Crystal; Case; Functional; Remark; Shortest bond length Mo-Cl [Å]; Longest bond length Mo-Cl [Å]; Bond length Mo-W (to the surface) [Å]; Height above the adsorbate-free surface's top heavy atom [Å]
clean W(110); Mo atom (bonded to 5 Cl, and to 2 W of the surface) of intact adsorbed MoCl5, at a coverage of 0.88/nm²; r2SCAN+rVV10; "may be in another magnetic state; at best metastable, as a reacted form is lower"; 2.39; 2.59; 2.63; 2.2